DFT-HSE06 gives FeIrMnGa (F-43m) a V/N of 14.0 Å^3/atom.
DFT-PBEsol gives CaHfN2 (Imma) (C2/m ordering) a V/N of 12.6 Å^3/atom.
SevenNet-l3i5 (machine-learned potential) gives ZnTe (P6422) a stiffness matrix element C44 of 20.10 GPa, a Poisson's ratio (Hill) of 0.325, a longitudinal sound velocity vl (polycrystalline) of 3.542 km/s, a polycrystalline shear wave velocity of 1.805 km/s and a ΘD (elastic) of 201.6 K. As measured, ZnTe (F-43m) has a Poisson's ratio of 0.3, a longitudinal speed of sound of 3.8 km/s (298 K) and a Debye temperature of 223 K.
DFT-PBEsol gives La4AsPTe2 (Pmm2) (biaxially strained by -1% in the (001) plane) a DOS near EF (about ±0.2 eV) of 0.356 states/eV per atom, a strain energy of 2.267 meV per atom and a ⟨σ∥⟩ (tension positive) of -1.261 GPa.
CHGNet 0.3.0 (machine-learned potential) predicts that MgZnTe2O8 (P2) has a G_Hill of 46.26 GPa, a modulus of elasticity (Hill average) of 121.2 GPa, a Poisson's ratio (Hill) of 0.309, a longitudinal sound velocity vl (polycrystalline) of 5.434 km/s, a polycrystalline shear wave velocity of 2.854 km/s and a ΘD (elastic) of 420.7 K.
DFT (LDA) predicts that K2AgYb3S6 (C2/m) (remark: 4f levels left out) has a calculated bandgap energy of 2.04 eV.
DFT-HSE06 predicts that Ta2IrO6 (P-3m1) (on the lattice of Ru2IrO6) has a calculated bandgap energy of 0.00 eV.
DFT-HSE06 predicts that In5As2P2Sb (P1) (P1 order with 67% unlike pairs) has a V/N of 28.4 Å^3/atom.
DFT (LDA) predicts that 2H-WSe2 (P63/mmc) has an electron band mass of 0.43 m0.
BLYP gives CaTiIrAl (P4_222) (remark: doubtful: it includes the strain energy of another functional's geometry) a heat of formation of -0.41 eV/atom.
DFT-HSE06 gives Mn2FeCoC4 (I-4) a magnetic moment of 0.58 μB/atom.
PBEsol+SOC gives HfTaF6 (Fm-3m) (remark: doubtful: a missing or small moment may come from starting with too little spin, or none) a calculated bandgap energy of 0.00 eV.
DFT-PBEsol predicts that MgIrRuMnC (Pmmm) (remark: not the ground state) has a longitudinal sound velocity vl (polycrystalline) of 5.976 km/s, a polycrystalline shear wave velocity of 3.450 km/s and a ΘD (elastic) of 490.6 K.
DFT-HSE06 predicts that CaAsP (Pna2_1) has a calculated smallest direct gap of 1.848 eV.
AM05 predicts that CaCu3InS4 (Ama2) has an electron band mass of 0.20 m0.
rVV10 gives C9H5N (P-1) (1 GPa) a hole conductivity effective mass (directional harmonic mean) of 2.653 m0.